r2SCAN run on initially bare Cu(111), then modified (added H: 1.5 per nm²), recoil ejection of Cu from the surface, kick along the outward normal to the Cu atom, which has 9 Cu-Cu and 1 Cu-H bonds to the surface and lies 0.96 Å below the highest atom, 0.66 nm² cell at 0 K finished: average Cu–Cu bond distance to the substrate before the kick = 2.53 Å, Cu–H bond length to the surface before the recoil = 1.74 Å, pre-kick Bader charge of the kicked Cu = 0.07 e, pre-recoil average Bader net charge of the copper atoms bonded to it = 0.01 e, pre-recoil average Bader net charge of the hydrogen atoms bonded to it = -0.27 e